DFT results

Crystal & System & Functional & Remark & log10[uptake rate on Ru(0001) / uptake rate on SiOCH] at 250 °C & log10[uptake rate on Ru(0001) / uptake rate on SiOCH] at 350 °C \\
\hline
clean Ru(0001) vs. SiOCH modelled as methylated a-SiO2 with 2.8 Si-CH3/nm² and 1.4 OH/nm² & initial uptake of (2,4-dimethylpentadienyl)(ethylcyclopentadienyl)ruthenium after the inhibitor aniline (100 Pa; a full layer wherever it stays), under 10 Pa of precursor & transition-state theory on rev-vdW-DF2//r2SCAN+rVV10 (no better than guessing on published processes) & this method missed its lab check on sticking probabilities; first steps on ideal surfaces, not a film's selectivity; one patch of a glass that a learned potential made; the slab may have a lower form; this approach missed its lab check on selectivity; uptake on Ru(0001) may be too high; uptake on SiOCH is rough & 10.5 & 8.9 \\